{"compound": "CsRbNbCl6", "space_group": "P-31c, #163", "method": "r2SCAN+rVV10", "band centre from the valence band top (filled shells, Cl 3p) [eV]": -3.77}
{"compound": "Rb2NbSBr5", "space_group": "I4mm, #107", "method": "r2SCAN+rVV10", "quadrupole coupling size (Nb) [MHz]": 79.2, "highest NQR line (Nb) [MHz]": 13.2, "field gradient Vzz (S) [×10²¹ V/m²]": -7.49, "field gradient's asymmetry (S)": 0.00, "quadrupole coupling size (S) [MHz]": 12.6, "highest NQR line (S) [MHz]": 6.28}